{"compound": "manganese tin nitride (MnSnN2)", "space_group": "P3m1", "system": "-0.75% biaxial strain in the (0001) plane", "method": "LDA", "density of states within about 0.2 eV of the Fermi energy [states/eV per atom]": 0.496, "spin polarisation in the vicinity of the Fermi level [%]": -35.80, "largest local magnetic moment (spin contribution) [μ_B]": 2.025}
{"compound": "Mg2SnSiO6", "space_group": "R3", "system": "-1.5% biaxial strain in the (0001) plane", "method": "PBEsol+D3(BJ)", "average electron effective mass [mₑ]": 0.40}
{"compound": "magnesium metastannate (MgSnO3)", "space_group": "R3m", "system": "+2% biaxial strain in the (0001) plane", "method": "rev-vdW-DF2", "unit cell dimension a [Å]": 3.333, "c-axis length [Å]": 22.06, "mass density [g/cc]": 4.484, "mean nearest-neighbour (NN) spacing [Å]": 2.059, "minimum distance from O to its nearest neighbors [Å]": 1.924, "d_max from O to its first coordination shell [Å]": 2.159}
{"compound": "titanium palladium silicide (TiPdSi2)", "space_group": "P21/m", "system": "at 9 GPa", "method": "optB88-vdW", "density of states within about 0.2 eV of the Fermi energy [states/eV per atom]": 0.333}
{"compound": "Pt-Ag-Zn compound Pt2AgZn", "space_group": "P4/mmm", "method": "r²SCAN", "formation energy per atom [eV atom⁻¹]": -0.34}
{"compound": "hafnium zirconium selenide (HfZrSe4)", "space_group": "C2/m", "system": "+6.75% shear strain between [010] and [001]", "method": "PBE+D3(BJ)", "remark": "without LO-TO splitting", "highest phonon wavenumber at q = 0 (without LO–TO splitting) [cm⁻¹]": 239}
{"compound": "Li-Pb-Sn compound LiPbSn", "space_group": "P63/mmc", "method": "MACE-MPA-0 (machine-learned potential)", "softest optical mode frequency at q = 0 (negative if unstable) [cm⁻¹]": -25.51}
{"compound": "NiBrI", "space_group": "R3m", "method": "rev-vdW-DF2", "cell volume per atom [Å^3/atom]": 25.5}
{"compound": "NbV2In", "space_group": "Ama2", "system": "-0.75% biaxial strain in the (001) plane", "method": "PBE", "cell volume per atom [Å^3/atom]": 16.6}
{"compound": "lanthanum manganese silicide (LaMn2Si2)", "space_group": "I4/mmm", "method": "PBE", "unit cell dimension a [Å]": 4.010, "c-axis length [Å]": 10.63, "mass density [g/cc]": 5.924, "mean nearest-neighbour (NN) spacing [Å]": 2.537, "minimum distance from Mn to its nearest neighbors [Å]": 2.385, "d_max from Mn to its first coordination shell [Å]": 2.385, "experimental value": "a = 4.114, c = 10.611 Å (ThCr2Si2 type, powder, X-ray diffraction)"}
{"compound": "Nb-Ta-Mo compound NbTaMo2", "space_group": "Fm-3m", "method": "PBEsol", "mass density [g/cc]": 11.86, "mean nearest-neighbour (NN) spacing [Å]": 2.767, "unit cell dimension a [Å]": 6.390, "avg. NN distance at the Ta site (8 neighbors) [Å]": 2.767}
{"compound": "AlB2-type hafnium diboride", "system": "+3% uniaxial strain along [0001]", "method": "PBE", "density of states within about 0.2 eV of the Fermi energy [states/eV per atom]": 0.096, "strain energy Es [meV/atom]": 10.50, "uniaxial stress (tension positive) [GPa]": 11.45}
{"compound": "Li2BiAsSnS6", "space_group": "P3", "method": "SCAN", "remark": "doubtful: it includes the strain energy of another functional's geometry", "formation energy per atom [eV atom⁻¹]": -0.62}
{"compound": "Mn3AsO4F3", "space_group": "R3", "method": "r²SCAN", "largest local magnetic moment (spin contribution) [μ_B]": 4.540}
{"compound": "mercury beryllium sulfide (HgBe3S4)", "space_group": "Cm", "method": "HSE06@PBE", "theoretical Eg^dir [eV]": 2.888}
{"compound": "Zn2OSe", "space_group": "P-6m2", "system": "at 6 GPa", "method": "PBE", "cell volume per atom [Å^3/atom]": 17.1}